Computed values

Ag₂CdSiTe₂Se₂ (#5); HSE06+D3; formation energy per atom: -0.3 eV atom⁻¹
NiRh₂ intermetallic (#71); OFR2; mass density: 11.63 g/cc; density of states at the Fermi level: 1.62 per eV per atom
MoSi2-type Ti₂Zn (#139), (101) surface; r2SCAN meta-GGA; work function φ: 3.4 eV
magnesium titanium nitride MgTi₃N₄ (#139), (100) surface; r2SCAN meta-GGA (remark: on (100), C next to Ti, H to N); E_ads(dissociated CH₄, adjacent fragments, r2SCAN): 0.96 eV
MnGaAl₂ intermetallic (#136); r2SCAN meta-GGA; mean atomic volume: 16 A^3/atom
KBaBiWO₆ (#216); r2SCAN+rVV10; formation energy per atom: -2.3 eV atom⁻¹
strontium niobium oxide Sr₆Nb₂O₁₁ (#1), iridium-on-strontium substitution; the study of a defect in HSE06 (with r2SCAN's lattice and size correction); HSE06 donor charge transition level below the conduction band minimum: 2.36 eV; HSE06 defect acceptor level above the VBM: 2.78 eV; ionisation energy of the defect's deepest level with respect to the nearer band edge (HSE06): 2.36 eV
calcium molybdenum oxide Ca₃MoO₆ (#14), (111) surface; r2SCAN meta-GGA; γ_surf: 1.0 J m⁻²
Ag₁₆Ga₁₅AlSe₂₄S₈ (#1); HSE06 hybrid DFT; calculated band-gap energy: 1.6 eV
La3In5O12 (Ia-3d), (110) surface; r2SCAN meta-GGA; γ_surf: 1.5 J m⁻²
strontium niobium carbide SrNb₁₅C₈ (#8); r2SCAN meta-GGA; net magnetization: 0.0 μB/atom
zirconium nickel antimonide Zr₅NiSb₃ (#193), (11-20) surface, without spin polarization; r2SCAN meta-GGA; γ_surf: 1.4 J m⁻²
AlB2-type NbB2 (P6/mmm); r2SCAN+rVV10; mean atomic volume: 9 A^3/atom
LaNiAl6 (P4/mmm), (102) surface, no spin; r2SCAN meta-GGA; work function φ: 4.3 eV
BaZnOSe (#186); r2SCAN meta-GGA; B_0: 56 GPa
C15 ZrV₂, without spin polarization; r2SCAN meta-GGA; mass density: 6.51 g/cc; cohesive energy of the solid: 4.93 eV atom⁻¹; density of states at the Fermi level: 1.983 per eV per atom; vs measured: ZrV2 (Fd-3m): density 6.4 g/cm³